Crystal & Space group & System & Method & Remark & Result \\
\hline
LaCu4P3 & P4/mmm & C substituting for P (4-fold site), 1 in 12 & r²SCAN+D4 & - & ΔE_sub 3.29 eV \\
Ba4CaAg (110) & P4/mmm, tetragonal & 5.8 Å film & HSE06 & - & electronic density of states near the Fermi level (within about 0.2 eV) 1.111 states/eV per atom \\
La2CoSi2 & C2/m, monoclinic & - & PET-OMat-S (machine-learned potential) & - & E_form -0.64 eV atom⁻¹ \\
Y2ScN3 (11-20) & P-3m1, trigonal & 5.0 Å film & r2SCAN & - & IP 2.86 eV \\
TaMo5 (11-20) & P-3m1, trigonal & 8.9 Å film & BEEF-vdW & - & work function 4.76 eV \\
Rb3TeF & Pm-3m & Sb substituting for Te, 1 in 7 & r2SCAN & - & calculated widest band gap in the vicinity of the Fermi level 2.038 eV; calculated energy gap between occupied and unoccupied states 0.000 eV \\
Pt4Cu3 & I4/mmm, tetragonal & - & SevenNet-l3i5 (machine-learned potential) & without LO-TO splitting & highest optical phonon frequency at Γ 238 cm⁻¹ \\
V2Cr2Al5 & Immm & - & PBEsol+SOC & - & electronic density of states near the Fermi level (within about 0.4 eV) 0.869 states/eV per atom; largest local spin magnetic moment μ_spin 1.125 Bohr magnetons; magnitude of the largest atomic orbital magnetic moment 0.003 Bohr magnetons \\
Sc2CF2 & - & nanosheet & HSE06 & - & EA 3.38 eV \\
zinc-blende gallium(III) phosphide & - & Ga-site Cu, 1 in 27 & vdW-DF-C09 & doubtful: the moment doesn't fit the electron count, so bands are partly filled on this k-mesh & net spin magnetisation per cell 0.740 Bohr magnetons; largest local spin magnetic moment μ_spin 0.123 Bohr magnetons \\
Ge2SnTe4 (110) & C2/m, monoclinic & 7.7 Å film & r²SCAN+SOC & - & work function 4.69 eV \\
HfCoAl2 & P4/mmm, tetragonal & neutral B interstitial defect, 32-atom cell & r²SCAN+rVV10 & doubtful & spin polarization near the Fermi level -9.78 %; net spin magnetisation per cell 5.628 Bohr magnetons \\
LaInOSe2 & Aem2, orthorhombic & neutral La monovacancy, 30-atom cell & r2SCAN & - & net spin magnetisation per cell 0.931 Bohr magnetons; largest local spin magnetic moment μ_spin 0.122 Bohr magnetons \\
nickel molybdate (110) & Cmcm, orthorhombic & 4.7 Å film & r²SCAN+rVV10 & - & magnetization M 0.33 μB/atom \\
Y2ZnAl & P4/mmm, tetragonal & neutral Y-on-Al antisite, 32-atom cell & HSE12s & - & electronic density of states near the Fermi level (within about 0.4 eV) 0.643 states/eV per atom \\
Gd2Pd2In (100) & P4/mbm, tetragonal & 3.8 Å film & PBEsol+SOC & doubtful & electronic density of states near the Fermi level (within about 0.2 eV) 2.005 states/eV per atom \\
Y8GaTe4S3 & R-3m, rhombohedral & Te-site P (site 1 of 2), 1 in 8 & HSE06 & - & ΔE_sub -0.36 eV \\
Sb4As2Se2S & C2/m, monoclinic & - & SevenNet-l3i5 (machine-learned potential) & doubtful: it relaxed to a cell whose proportions differ from the given one's by over 8% & E_form -0.11 eV atom⁻¹ \\
Ba2ZrSnO6 & Fm-3m, cubic & Sn-site Ga, 1 in 4 & r2SCAN & - & unit cell dimension a 8.305 angstrom; ⟨d_NN⟩ (dopant site, 6-fold coordination) 2.043 angstrom; relative variation of the volume per atom -0.947 % \\
In3Ga2AlAs6 & Pm, monoclinic & - & PBE0 & - & calculated widest band gap in the vicinity of the Fermi level 1.356 eV; calculated energy gap between occupied and unoccupied states 1.356 eV \\
Co2NiAl3 & Cmmm & - & PBEsol & - & magnetization M 0.15 μB/atom \\
Ti6CuAl & P-6m2, hexagonal & neutral Al-on-Ti antisite (site 1 of 2), 24-atom cell, from the pure elements & LDA & doubtful: it includes the strain energy of another functional's geometry & energy of formation -0.41 eV \\
Pt5SSe8Te & P3m1, trigonal & neutral Pt monovacancy (site 1 of 5), 45-atom cell & optB88-vdW & - & electronic density of states near the Fermi level (within about 0.4 eV) 0.310 states/eV per atom \\
MgYPd (10-10) & P-62m, hexagonal & 12.8 Å film & r²SCAN+D3(BJ)-ATM & - & γ_surf 1.38 J/m² \\
SrCa2O3 & P-3m1, trigonal & Ca-site Y, 1 in 8 & SCAN & - & calculated widest band gap in the vicinity of the Fermi level 3.780 eV; calculated energy gap between occupied and unoccupied states 0.000 eV \\
Nb2In5 & P4/mbm & (100) surface, 15.0 Å film & OFR2 & - & electronic density of states near the Fermi level (within about 0.2 eV) 0.672 states/eV per atom \\
TlAgSnFCl5 & Imm2, orthorhombic & - & r2SCAN & - & average electron effective mass 0.61 m_e \\
In4GaAlN6 & P3, trigonal & neutral N interstitial, 36-atom cell, from the pure elements & MACE-MPA-0 (machine-learned potential) & - & energy of formation 2.46 eV \\
Pt4AuCu (101) & P4/mmm, tetragonal & 10.7 Å film & r²SCAN+SOC & - & electronic density of states near the Fermi level (within about 0.2 eV) 0.958 states/eV per atom \\
Y3Ni & Pnma & (100) surface, 10.2 Å film & PBEsol & - & mean NN distance 2.673 angstrom; extent of the slab's atomic coordinates along the surface normal 8.871 angstrom; minimum atomic pair distance r_min 2.532 angstrom \\
CdHg4SSe4 & Imm2, orthorhombic & neutral Se monovacancy (site 3 of 4), 30-atom cell, from the pure elements & HSE06 & doubtful: it includes the strain energy of another functional's geometry & energy of formation 2.14 eV \\
HfZr2Pd4As4 & P1, triclinic & neutral As-on-Zr antisite (15-fold site), 33-atom cell & r2SCAN & - & electronic density of states near the Fermi level (within about 0.4 eV) 0.252 states/eV per atom \\